Calculations on the (110) surface of NbFe2In in Fm-3m (4.3 Å film) with HSE06 (remark: doubtful: this k-mesh is coarse for a metal) yield a work function of 4.46 eV. Calculations on Bi substituting for Sn (site 2 of 3) in Sn3Ge4Se2Te5 in Cm (1 in 9) with r2SCAN (remark: doubtful: it includes the strain energy of another functional's geometry) yield a substitution energy of 0.59 eV.